First-principles data

Ruddlesden-Popper ZrBa2O4, Au substituting for Zr, 1 of 5 replaced
functional: MACE-MPA-0+D3(BJ) (machine-learned potential)
substitutional energy: 10.9 eV

orthorhombic perovskite lanthanum gallium oxide, Hg substituting for Ga, 1 of 8 replaced
functional: PBEsol
substitutional energy: 6.3 eV

SnHgAg2Se4 [Pmn2_1], Si substituting for Sn, 1 of 4 replaced
functional: TM
remark: doubtful: it includes the strain energy of another functional's geometry
substitutional energy: -0.2 eV

stannite HgCu2GeS4 [I-42m], Bi substituting for Cu, 1 of 8 replaced
functional: PET-OMat-S (machine-learned potential)
substitutional energy: 2.3 eV

PtPdSi [Pm], Ge substituting for Si (site 3 of 3), 1 in 12
functional: r2SCAN+D3(BJ)
remark: doubtful: it includes the strain energy of another functional's geometry
substitutional energy: 0.9 eV

SnMnMg [P4/nmm], Ca substituting for Mg, 1 of 8 replaced
functional: GAM
remark: doubtful: it includes the strain energy of another functional's geometry
substitutional energy: -0.1 eV

rocksalt hafnium(IV) carbide [Fm-3m], Pd substituting for Hf, 1 of 16 replaced
functional: PBEsol
substitutional energy: 5.4 eV

rocksalt titanium(IV) carbide, Ag substituting for Ti, 1 of 16 replaced
functional: HSE06
substitutional energy: 8.2 eV

chalcopyrite copper indium disulfide, Br substituting for S, 1 of 16 replaced
functional: r2SCAN+SOC
substitutional energy: 1.3 eV

zirconium monosulfide (ZrS) [I4_1md], Bi substituting for Zr, 1 of 18 replaced
functional: rev-vdW-DF2
remark: doubtful: it includes the strain energy of another functional's geometry
substitutional energy: 4.8 eV

Ga2SrB2O7 [R32], Ge substituting for B, 1 of 8 replaced
functional: r2SCAN+rVV10
remark: doubtful: it includes the strain energy of another functional's geometry
substitutional energy: 3.8 eV

CrTa2S5Se [Cm], P substituting for Se, 1 of 4 replaced
functional: PET-OMat-S (machine-learned potential)
remark: doubtful: it includes the strain energy of another functional's geometry
substitutional energy: 1.4 eV

GaIn5P2Sb4 [Pmm2], Mg substituting for In (site 4 of 5), 1 of 10 replaced
functional: SevenNet-l3i5 (machine-learned potential)
substitutional energy: -0.5 eV

Co5Si3 [P6_3/mcm], Cu substituting for Co (8-fold site), 1 of 20 replaced
functional: PBEsol
substitutional energy: 0.8 eV

BiTlF6 [R-3], Pb substituting for Bi, 1 in 4
functional: PET-OMat-S+D3(BJ) (machine-learned potential)
substitutional energy: 1.6 eV

ordered In0.75Ga0.25Sb [C2], Se substituting for Sb (site 1 of 2), 1 of 12 replaced
functional: HSE06
remark: doubtful: it includes the strain energy of another functional's geometry
substitutional energy: -0.5 eV

orthorhombic cadmium diphosphide, Ir substituting for Cd, 1 of 16 replaced
functional: MS0
remark: doubtful: it includes the strain energy of another functional's geometry
substitutional energy: 1.9 eV

Ca2Pd2Ag [C2/m], Cu substituting for Ag, 1 in 6
functional: PBEsol
remark: doubtful: it relaxed to a cell whose proportions differ from the given one's by over 8%
substitutional energy: 0.2 eV

LaRu2Ga2B [P4/mmm], Li substituting for Ga, 1 in 8
functional: MACE-MPA-0 (machine-learned potential)
substitutional energy: 1.2 eV

2H-tantalum(IV) selenide [P6_3/mmc], Ru substituting for Ta, 1 of 8 replaced
functional: HSE06+D3(BJ)
remark: doubtful: it includes the strain energy of another functional's geometry
substitutional energy: 0.1 eV

Ni12Hf2P7 [P-6], Zr substituting for Hf (18-fold site), 1 of 4 replaced
functional: PET-MAD-S 1.6 (machine-learned potential)
substitutional energy: -0.5 eV

Sn2Ge3STe4 [Cm], Bi substituting for Ge (6-fold site), 1 in 9
functional: PBEsol
substitutional energy: 0.2 eV

ZnCdMgSe3 [Imm2], Ga substituting for Zn, 1 of 5 replaced
functional: MACE-MPA-0 (machine-learned potential)
substitutional energy: 0.7 eV

Ni3CaSi2 [P6/mmm], Sr substituting for Ca, 1 of 6 replaced
functional: r2SCAN+rVV10
substitutional energy: 0.7 eV

La2CaO4 [Fd-3m], N substituting for O, 1 of 32 replaced
functional: PBEsol
substitutional energy: 5.6 eV

stannite copper iron tin sulphide, Cd substituting for Cu, 1 of 8 replaced
functional: r²SCAN
remark: not the ground state
substitutional energy: 0.2 eV

AuSiAs [P1], Sn substituting for Si (site 2 of 2), 1 of 12 replaced
functional: vdW-DF-C09
remark: doubtful: it includes the strain energy of another functional's geometry
substitutional energy: 0.4 eV

Ru2B3 [P6_3/mmc], P substituting for B (6-fold site), 1 of 24 replaced
functional: vdW-DF3-opt1
remark: doubtful: it includes the strain energy of another functional's geometry
substitutional energy: 1.0 eV

TaHf2S4Te2 [P3m1], Sb substituting for Te (next to 3 Ta), 1 of 8 replaced
functional: rVV10
remark: doubtful
substitutional energy: 0.7 eV

VMo3S4Se4 [Imm2], W substituting for Mo (next to 4 S and 2 Se), 1 of 6 replaced
functional: PBEsol
remark: doubtful: it includes the strain energy of another functional's geometry
substitutional energy: 0.1 eV

Bi6AgPt [R-3], Cd substituting for Ag, 1 of 4 replaced
functional: vdW-DF3-opt1
remark: doubtful: it includes the strain energy of another functional's geometry
substitutional energy: 0.0 eV

Ag3NO3Se [R3c], P substituting for N, 1 of 4 replaced
functional: PBEsol
substitutional energy: -1.2 eV